[r2SCAN+rVV10] amorphous InGaZnO4 surface bearing 6.9 OH groups per nm², reaction HfCl4 → HfCl3* + Cl*, in-plane cell area 1.16 nm² (remark: not checked against measurements; one patch of a glass that a learned potential made; other bonds change too; the slab has a lower form): reaction energy (from the separated reactants to the adsorbed products, with the surface annealed) = -3.26 eV
[PBEsol] L12 MgAg3 (remark: not checked against measurements): Fermi surface area summed over both spins = 35.7 Å⁻², mean Fermi velocity = 13.2 ×10⁵ m/s, density of states at the Fermi level = 0.288 states/(eV atom)
[DD-r2SCAN] monoclinic ZrO2 (space group P21/c), Mo on Zr's site, net spin 0 μB at charge +2 and 1 μB at charge +1 (remark: such values missed their lab check): emission width at 0 K (electron capture at charge +2) = 0.58 eV
[optB88-vdW//rev-vdW-DF2] dissociation of Al(CH3CH(CH2)CH3)3Br* into Al(CH3CH(CH2)CH3)3* and Br* on Al-terminated γ-TiAl(110) (remark: the same calculation in rev-vdW-DF2 missed its lab check; only an estimate, as no saddle converged): activation barrier from the adsorbed reactant = 0.37 eV